DFT results

isolated Al2O3(-201) slab of 6 cation layers built from the θ phase (C2/m), indexed with a = 11.8 Å, b = 2.9 Å, c = 5.6 Å, (2×1) slab, each surface with 4 adsorbed H2O per 41 Å² / r2SCAN+rVV10 (remark: not checked against measurements) / energy relative to bulk corundum (α phase, R-3c) and isolated H2O at 0 K -97.1 meV per cation / energy of the bulk phase the film was cut from, relative to α (corundum, R-3c) 76.9 meV per cation